Simulation summary

Formula & Case & Theory & Remark & Result \\
\hline
nitrogen substituting for oxygen in amorphous indium zinc oxide with In:Zn = 1:2 & O site, first shell in the undefected cell: 2 Zn at 2.02, 2.04 Å + 2 In at 2.09, 2.16 Å & r2SCAN & a learned potential made the glass; not checked against measurements, and a related check on crystals missed; the RPA puts such levels lower in energy; one site in one model; in a larger cell the conduction band may take its electrons & charge-state transition level (+/-) under the CBM 0.28 eV \\
V_O in a-InGaZnO$_4$ (cooling rate 270 K/ps) & 168-atom supercell, sample 2 & r2SCAN & a learned potential made the glass; not checked against measurements; the RPA puts such levels lower in energy; corrected for the glass's own relaxation & trap depth below E$_C$ of the (+2/0) level, with the energetically preferred site taken for each charge -0.41 eV \\
interstitial hydrogen in amorphous gallium zinc oxide (Ga:Zn = 1:2) & 156-atom supercell, sample 3 & HSE06 (relaxed in HSE06) & a learned potential made the glass; not checked against measurements; the RPA puts such levels lower in energy & charge transition level ε(+1/-1) below the CBM using the lowest-energy site of each charge state (-1 state restricted to the hydride) -0.48 eV; trap depth below E$_C$ of the (+1/-1) level, with the energetically preferred site taken for each charge -0.48 eV \\
(O$_2$)_i in a-GaZnO (Ga:Zn = 1:5) & at a site beside a void where it rests at charge 0 as a triplet O2 molecule, with O bonded to Zn at 2.29 Å, and O bonded to Zn at 2.44 Å & HSE06 & a learned potential made the glass; not checked against measurements, and a related check on crystals missed; one site in one model; includes a lasting rearrangement of the glass & charge-state transition level (0/2-) under the CBM 0.78 eV; charge-state transition level (-/2-) under the CBM 0.70 eV \\